DFT results

Formula, Space group, Method, Remark, Result, observed
TiPtSi (titanium platinum silicide), P6₃mc, HISS, -, computed energy gap 0.00 eV, -
Ba-Ag-Zn compound BaAgZn₂, Fm3̄m, GGA-PBEsol, without LO-TO splitting, highest Γ-point phonon frequency 145 cm^-1, -
Hf₃TaO (hafnium tantalum oxide), Pm3̄m, GGA-PBEsol, -, average DOS within approximately ±0.2 eV of the Fermi level 0.528 states/eV per atom, -
Ta2Ti3Ge, R-3m, GGA-PBEsol, -, bulk modulus 154 GPa, -
SrPdGe3, Fmm2, HSE, -, average volume per atom 20.6 Å^3/atom, -
Sc-Nb-Mo-Ga compound ScNbMoGa, Cmm2, HSE03, -, average volume per atom 17.6 Å^3/atom, -
SnSi₅ (tin silicide), I4̄m2, HSE, -, computed lowest direct band-gap energy E_dir 0.839 eV; hole effective mass (harmonic mean over directions) 0.194 m₀, -
Mg-Cu-Ag compound Mg₄CuAg₂, R3̄m, r2SCAN+SOC, -, average volume per atom 19.0 Å^3/atom, -
Au₃Si (gold silicide), Pmm2, HISS, -, average volume per atom 17.1 Å^3/atom, -
Ti₃C₂Si MAX phase, -, HSE03, -, computed energy gap 0.00 eV, "band gap = 0 eV (a metal, no gap)"
Ti-Ta-Mo compound Ti₂TaMo₃, Cmmm, RPA@r2SCAN, -, heat of formation -0.04 eV/atom, -
La-Y-Co compound LaYCo₂, Amm2, optB86b-vdW, -, magnetic moment 0.27 Bohr magnetons per atom, -